Simulation summary

the reaction Ni(tmeda)(C2H5)Cl* → Ni(tmeda)Cl* + C2H5* on Al-terminated Ni2Al3(10-11) (tmeda: tetramethylethylenediamine) was studied in harmonic transition-state theory on optB88-vdW//rev-vdW-DF2 (remark: the same calculation in rev-vdW-DF2 missed its lab check on barriers), where its log10 of the reverse reaction rate per site in s⁻¹ at unit coverages and 300 °C equals -3.8.
the reaction cyclo[C(CHCH2)CHCHCHCH]* → cyclo[C(CCH2)CHCHCHCH]* + H* on Ru/Si-terminated CsCl-type RuSi(110) precovered with 14.4 Si per nm² (0.97 nm² cell) was studied in optB88-vdW//rev-vdW-DF2 (remark: not checked against measurements; the surface itself rearranges; the layer rearranges into a higher form than its reference, and a lower one may exist), where its reaction energy E<sub>rxn</sub>, non-interacting separate adsorbates equals 0.23 eV.
Within harmonic transition-state theory on r2SCAN+rVV10//rev-vdW-DF2, the decomposition of surface-bound CH<sub>3</sub>N(CH)CH<sub>2</sub> to surface-bound CH<sub>3</sub>NCH<sub>2</sub> and CH on aluminum-terminated NiAl(100) (remark: the same calculation in rev-vdW-DF2 missed its lab check on barriers) is found to have a base-10 logarithm of the forward reaction rate constant in s⁻¹ at 200 °C of 1.8, a base-10 logarithm of the forward reaction rate constant in s⁻¹ at 300 °C of 4.0, a base-10 logarithm of the forward reaction rate constant in s⁻¹ at 400 °C of 5.5 and a log10 of the reverse reaction rate per site in s⁻¹ at unit coverages and 300 °C of -2.8.
A C atom (bonded to 3 H and In; C-In 2.19 Å) of intact adsorbed InMe3 on amorphous HfO<sub>2</sub> surface at a coverage of 6.7 F atoms per nm² (coverage 0.84 per nm²) was studied in PBEsol ΔSCF on r2SCAN+rVV10 geometries (remark: its lab check passed, but had no case like this; one small patch, and a learned potential made the glass; the surface is metastable, as it has a lower form), where its BE(C 1s) relative to E<sub>vac</sub> of the surface prior to adsorption (single-line experimental calibration) equals 289.22 eV.
Within PBEsol, S diffusion along the coincidence interface of Ir(111) with Al-terminated α-Al2O3(0001) (matched at 3:1 surface cells, rotated by 30°, Al2O3 strained by -1.1% and -1.1%) (remark: the same calculation in r2SCAN missed its lab check; an idealized interface; the cell's two interfaces act on each other across the thin layer) is found to have an energy penalty for substitutional occupancy by S relative to its most stable state there of 0.00 eV, a substitutional sulfur–iridium vacancy pair energy relative to the most stable sulfur state there of 0.30 eV and an energy penalty for S as an interstitial or interstitialcy relative to its most stable state there of 1.36 eV.
the aqueous-phase hydrolysis of the In-P linkage by water in the In(OH)<sub>2</sub>(H<sub>2</sub>O)-PH<sub>2</sub> cluster representing InP (1 further explicit water, in pure water, hydrolysis) was studied in LC-ωPBE-D3(BJ)/SMD//B3LYP-D4 (remark: this method missed its lab check; includes the metal's uptake of water; the metal may hold too few waters), where its Gibbs energy ΔG of the post-reactive complex relative to the reactants at infinite separation (25 °C) equals 32.6 kJ/mol.
Within RPBE//r2SCAN+rVV10, the reaction ZrH3* + F* + SiH4(g) → ZrH4* + SiH3F(g) at a top Zr atom (originally bonded to 6 F) on amorphous-phase ZrF<sub>4</sub> (1.39 nm² cell) (remark: not checked against measurements; one site of one small amorphous model) is found to have a ligand-uptake reaction energy of 1.03 eV.
the reaction Ru(acac)2(CO)2* + O* → Ru(CH3C(O)CHC(CH2)O)(acac)(CO)2* + OH* on Ru(0001) precovered with 5.0 O per nm² (1.59 nm² cell, acac: acetylacetonate) was studied in optB88-vdW//rev-vdW-DF2 (remark: the same calculation in rev-vdW-DF2 missed its lab check on clean surfaces' barriers), where its activation energy relative to the separately adsorbed reactants equals 0.94 eV.